DD-PBE0 on HSE06 geometries predicts that the vacancy–Sc complex (Va(Ga)–Sc(Ga)) in wurtzite gallium mononitride (charge -1, spin 1, about Cs symmetry, nucleus: Ga with 4 N at 1.92 to 1.94 Å, 1.93 Å from the atom with the most spin, mean of 2 alike) (remark: the isotropic part lacks core polarization) has an isotropic ⁶⁹Ga hyperfine coupling a of -46.2 MHz and an axial ⁶⁹Ga hyperfine coupling b (A∥ = a + 2b) of 1.69 MHz.

PBEsol on HSE06 geometries gives the Ca–Al complex (Ca(Ga)–Al(Ga)) in beta-gallia (charge 0, spin 1/2, on the Ga site with 6 O at a mean 2.00 Å and the Ga site with 6 O at a mean 2.00 Å, about C1 symmetry, nucleus: Ga with 4 O at 1.83 to 1.87 Å, 4.19 Å from the atom with the most spin) (remark: the isotropic part lacks core polarization) an isotropic ⁶⁹Ga hyperfine coupling a of -9.12 MHz and an axial ⁶⁹Ga hyperfine coupling b (A∥ = a + 2b) of 1.40 MHz.